DFT results

PBEsol+SOC run on ZnAuHfMg (space group F-43m, No. 216) (remark: without LO-TO splitting) finished: highest optical phonon frequency at Γ = 253 cm^-1
HSE06 run on antiperovskite ZnNi₃C, +0.8% (001) biaxial strain (remark: without LO-TO splitting) finished: highest optical phonon frequency at Γ = 576 cm^-1
SevenNet-l3i5 (machine-learned potential) run on Sr₃BAsO₃ (space group P6₃/mmc, No. 194) (remark: without LO-TO splitting) finished: highest optical phonon frequency at Γ = 1124 cm^-1
r2SCAN run on B₂PSb (space group R3m, No. 160) (remark: without LO-TO splitting) finished: highest optical phonon frequency at Γ = 782 cm^-1
PET-OMat-S (machine-learned potential) run on Sn₂In₇ (space group P-31m, No. 162), +0.8% (11-20) biaxial strain (remark: without LO-TO splitting) finished: highest optical phonon frequency at Γ = 86 cm^-1
HSE06 run on zinc silicon nitride (ZnSiN₂) (space group I-42d, No. 122), (110)-plane biaxial strain: +3%, cell clamped out of plane (remark: without LO-TO splitting) finished: highest optical phonon frequency at Γ = 851 cm^-1
SevenNet-0+D3(BJ) (machine-learned potential) run on InAl2As2P (space group Pm) (remark: without LO-TO splitting) finished: highest optical phonon frequency at Γ = 416 cm^-1
PBEsol run on NaICl₂ (space group C2/c, No. 15), +2% (001) biaxial strain (remark: without LO-TO splitting) finished: highest optical phonon frequency at Γ = 262 cm^-1
SevenNet-0 (machine-learned potential) run on LuZrF6 (space group Fm-3m) (remark: without LO-TO splitting) finished: highest optical phonon frequency at Γ = 499 cm^-1
r2SCAN run on Pd₃Au₄ (space group I4/mmm, No. 139), fixed Au₄Cu₃ cell (remark: without LO-TO splitting) finished: highest optical phonon frequency at Γ = 229 cm^-1
PBEsol run on RhNb₃ (space group Fm-3m, No. 225) (remark: without LO-TO splitting) finished: highest optical phonon frequency at Γ = 229 cm^-1
r2SCAN run on LiMgPtAs (space group F-43m) (remark: without LO-TO splitting) finished: highest optical phonon frequency at Γ = 336 cm^-1
PBEsol run on Al₃P₂As (space group P3m1, No. 156), uniaxial strain ε = -0.75% along [1-100] (remark: without LO-TO splitting) finished: highest optical phonon frequency at Γ = 435 cm^-1
PET-OMat-S (machine-learned potential) run on ordered ScAl₀.₅Ga₀.₅ (space group Fm-3m, No. 225) (remark: without LO-TO splitting) finished: highest optical phonon frequency at Γ = 275 cm^-1
r2SCAN+D3(BJ) run on HfPtSSe3 (space group P3m1), +4.5% biaxial strain in the (0001) plane, other dimensions held (remark: without LO-TO splitting) finished: highest optical phonon frequency at Γ = 278 cm^-1
PET-OMat-S (machine-learned potential) run on ZrZnCu4 (space group F-43m) (remark: without LO-TO splitting) finished: highest optical phonon frequency at Γ = 336 cm^-1
PBEsol run on Hf3TiBi2P2 (space group P3m1) (remark: without LO-TO splitting) finished: highest optical phonon frequency at Γ = 396 cm^-1
HSEsol run on nickel metasilicate (NiSiO₃) (space group R-3, No. 148) (remark: without LO-TO splitting) finished: highest optical phonon frequency at Γ = 814 cm^-1
r2SCAN run on wolframite-type scandium niobate (space group P2/c, No. 13), +2% (001) biaxial strain (remark: without LO-TO splitting) finished: highest optical phonon frequency at Γ = 800 cm^-1
rVV10 run on TiHf₂Te₆ (space group P-3m1, No. 164) (remark: without LO-TO splitting) finished: highest optical phonon frequency at Γ = 233 cm^-1
r2SCAN run on ordered In₀.₇₅Ga₀.₂₅P₀.₇₅As₀.₂₅ (space group Pm, No. 6), under an applied pressure of 6 GPa (remark: without LO-TO splitting) finished: highest optical phonon frequency at Γ = 383 cm^-1
PBEsol run on W₂P (space group I4/mcm, No. 140) (remark: without LO-TO splitting) finished: highest optical phonon frequency at Γ = 410 cm^-1
HSE06 run on CdZn3S3Se (space group R3m), +1.5% shear strain between [0001] and [11-20] (remark: without LO-TO splitting) finished: highest optical phonon frequency at Γ = 337 cm^-1
AM05 run on CdBi3N (space group Pm-3m) (remark: without LO-TO splitting) finished: highest optical phonon frequency at Γ = 74 cm^-1
CAM-B3LYP run on InIrZrMg (space group F-43m, No. 216) (remark: without LO-TO splitting) finished: highest optical phonon frequency at Γ = 292 cm^-1
HSE06 run on Cd2AsI (space group I-42d) (remark: without LO-TO splitting) finished: highest optical phonon frequency at Γ = 245 cm^-1
HSE06 run on Zn₃PdSr (space group I4mm, No. 107) (remark: without LO-TO splitting) finished: highest optical phonon frequency at Γ = 172 cm^-1
PBEsol run on Cr₅Mo (space group C2/m, No. 12) (remark: without LO-TO splitting) finished: highest optical phonon frequency at Γ = 345 cm^-1
PET-OMat-S (machine-learned potential) run on ScCoSi (space group P4/nmm) (remark: without LO-TO splitting) finished: highest optical phonon frequency at Γ = 381 cm^-1
PBEsol run on VTl2F4 (space group I4/mmm), +0.8% biaxial strain in the (001) plane (remark: without LO-TO splitting) finished: highest optical phonon frequency at Γ = 443 cm^-1
r2SCAN run on PdTiGe (space group P-62m, No. 189), uniaxial strain ε = +1% along [11-20] (remark: without LO-TO splitting) finished: highest optical phonon frequency at Γ = 259 cm^-1
rVV10 run on Ti₂ZrSSe₅ (space group P3m1, No. 156), fixed ZrSn₂SSe₅ cell (remark: without LO-TO splitting) finished: highest optical phonon frequency at Γ = 280 cm^-1